r2SCAN+rVV10 with HSE06 band edges run on film of cubic Cu3Au(100) on M'-GdTaO4(001) (remark: this method failed a lab check: a barrier's change between two metals on one substrate; 4f levels left out) finished: electron barrier = 1.08 eV, hole barrier = 4.52 eV
r2SCAN+rVV10 with HSE06 band edges run on Ru(0001) coating on YVO4(100) finished: electron barrier = 0.57 eV
r2SCAN with HSE06 band edges run on LaNi3/Si(111) Schottky junction (remark: this method failed its lab check) finished: electron barrier = 0.38 eV, hole barrier = 0.73 eV
r2SCAN with HSE06 band edges run on CrSi on Si(110), with segregated Li (remark: this method failed its lab check) finished: electron barrier = 0.41 eV, hole barrier = 0.71 eV
r2SCAN with HSE06 band edges run on Ni2Si on Si(110) (remark: this method failed its lab check) finished: electron barrier = 0.44 eV, hole barrier = 0.68 eV; vs observed: Ni2Si on Si: Schottky barrier for electrons 0.75 eV (n-type, highest reported value)
r2SCAN with HSE06 band edges run on WGe2/BeTe(110) Schottky junction (remark: this method failed a lab check: a barrier's change between two contacts on one III–V crystal; this method failed a lab check: a barrier's change between two nitrides or other such compounds on Si or Ge) finished: electron barrier = 1.74 eV, hole barrier = 0.67 eV
r2SCAN+rVV10 with HSE06 band edges run on film of cubic Nb3Sn(100) on rock-salt KF(100) (remark: this method failed a lab check: a barrier's change between two metals on one substrate) finished: electron barrier = 1.94 eV, hole barrier = 6.46 eV
r2SCAN+rVV10 with HSE06 band edges run on film of tetragonal Mo5Si3(101) on palmierite-type Ba3P2O8(0001) (remark: this method failed a lab check: a barrier's change between two metals on one substrate) finished: electron barrier = 2.97 eV, hole barrier = 4.09 eV
r2SCAN with hybrid band edges run on SiGe/a-Y0.6Er0.4O1.5 interface (remark: a learned potential made the glass; this method failed its lab check; 4f levels left out) finished: electron barrier = 1.859 eV, hole barrier = 2.867 eV
r2SCAN+rVV10 with HSE06 band edges run on film of monoclinic TaAs2(100) on hexagonal ZnS(0001)A [4H polytype] (remark: this method failed a lab check: a barrier's change between two metals on one substrate) finished: electron barrier = 1.59 eV, hole barrier = 1.85 eV
r2SCAN+rVV10 with HSE06 band edges run on Ru(0001) coating on rutile-structured SiO2(110) finished: electron barrier = 3.69 eV
r2SCAN+rVV10 with HSE06 band edges run on Rh(111) coating on ZnGa2O4(001) finished: electron barrier = 1.38 eV
r2SCAN+rVV10 with HSE06 band edges run on film of cubic TiC(100) on orthorhombic Ca2Si(100) (remark: this method failed a lab check: a barrier's change between two metals on one substrate) finished: electron barrier = 0.81 eV, hole barrier = -0.13 eV
r2SCAN+rVV10 with HSE06 band edges run on film of hexagonal WN(0001) on rhombohedral AlF3(10-11) (remark: this method failed a lab check: a barrier's change between two metals on one substrate) finished: electron barrier = 4.24 eV, hole barrier = 6.51 eV
r2SCAN+rVV10 with HSE06 band edges run on film of CsCl-type TbZn(100) on tetragonal SmSF(001) (remark: this method failed a lab check: a barrier's change between two metals on one substrate; 4f levels left out) finished: electron barrier = -0.32 eV, hole barrier = 2.36 eV
r2SCAN with HSE06 band edges run on MoAl5/AlGaSb2(110) Schottky junction (remark: this method failed its lab check) finished: electron barrier = 0.30 eV, hole barrier = 0.55 eV